Computed values

TiV2Ru [F-43m] by r2SCAN -> volume 13.8 Å³ per atom
AlSiP [R3m] by r2SCAN -> bulk modulus 91 GPa